Simulation summary

## In$_{4}$BiTe$_{3}$ (I4/mmm), neutral Te on the Bi site (TeBi), supercell of 32 atoms
AM05 results
density of states within about 0.4 eV of the Fermi level: 0.387 states/eV per atom

## Ti$_{5}$Si$_{3}$ (P6$_{3}$/mcm), Cu on the Si site (CuSi), with 8.33% copper
r²SCAN results
lattice constant a: 7.439 Å
lattice constant c: 5.124 Å
mean distance from the doped site to its 11 nearest neighbours: 2.713 Å
change in volume per atom: -0.012 %